Simulation summary

At the HSE06 ΔSCF on r2SCAN geometries level, V_{F}-Na_{Ca} in cubic calcium fluoride (charge 0, atom: Ca with 7 F at 2.27 to 2.33 Å, 2.5 Å from the defect) (remark: such values missed their lab check, which had only other elements) shows a core-level Ca 2p binding-energy shift (relative to the perfect crystal) of 0.00 eV.